Crystal	Space group	Case	Functional	Remark	Result
NbO₅Ta	Pmm2	-3% uniaxial strain along [001]	PET-OMAD-S (machine-learned potential)	doubtful	strain energy E_s 15.25 meV per atom; uniaxial stress σ (positive in tension) -13.03 GPa
CuAu-ordered Ga2SbAs	P-4m2	+3.38% shear strain between [110] and [001]	PET-MAD-S 1.6 (machine-learned potential)	-	strain energy E_s 4.062 meV per atom; shear stress τ 1.524 GPa
ordered In₁.₅Ga₀.₅O₃	R32	R32 order with 38% unlike pairs	r2SCAN+D4	doubtful: it includes the strain energy of another functional's geometry	total energy with respect to the R3-ordered phase 0.967 meV per atom
WMn	Cmmm	-	PW91	-	total magnetic moment per atom 0.61 μ_B/atom
Ta3Nb3V2N8	P3m1	-3% uniaxial strain along [11-20], other dimensions held	MACE-MPA-0 (machine-learned potential)	-	strain energy E_s 17.18 meV per atom; uniaxial stress σ (positive in tension) -18.27 GPa
Ni₆Pd	Immm	+1.6% biaxial strain in the (010) plane	revPBE	-	calculated bandgap 0.00 eV
MoSi₈VW₂	P4/mmm	-	LDA	-	enthalpy of formation -0.49 eV per atom
ordered TiPtSi₀.₅Ge₀.₅	P-4m2	-1.2% uniaxial strain along [100]	HSE06	-	calculated direct band gap 1.610 eV